First-principles data

transition-state theory on optB88-vdW//r2SCAN+rVV10 predicts that the reaction N-H* + WF6 → N-WF5* + HF at a full inhibitor layer of acetylacetone (enol) (bound by Hacac + NH2* → C5H7O2* + NH3; 3.4 per nm²) on amorphous Si3N4 with 4.3 NH2 and 4.3 NH per nm² (1.16 nm² cell, gas at 10 Pa) (remark: not checked against measurements; a structure isn't fully relaxed; from a constrained structure, not a true saddle; its edge-sharing tetrahedra may be unusually reactive; one patch of a glass that a learned potential made; the slab has a lower form; with estimated vibrations) has a log10 of the first-order rate constant for reaction of the adsorbed species, in s⁻¹, at 400 °C of -15.1.
rev-vdW-DF2//r2SCAN+rVV10 predicts that the reaction Cl* + H* → HCl(g) (recombinative desorption) with one atom from each of two neighbouring top atoms that aren't dimerised (GeH-Cl and SnH-H) on 2×1-reconstructed Ge(001), otherwise H-terminated (slab model with a 2.56 nm² lateral cell) (remark: r2SCAN+rVV10 missed its lab check on barriers; a lower path may exist) has a reaction barrier of 1.37 eV and an E_a,rev (from adsorbed products) of 1.27 eV.
ωB97M-V//ωB97X-D3(BJ) gives the gas-phase dissociative electron attachment e⁻ + MgCp(SH) → Mg(SH)⁻ + Cp (remark: not checked against measurements) a reaction threshold energy from thermochemistry at 0 K of 2.15 eV.
ωB97M-V//ωB97X-D3(BJ) predicts that gaseous HfCp2(OMe) (name: bis(cyclopentadienyl)(methoxo)hafnium) (remark: not checked against measurements; more diffuse functions might bind the anion more; the ion is at best metastable) has an adiabatic electron affinity (AEA) of -0.05 eV and a first VDE of the corresponding monoanion of 0.03 eV.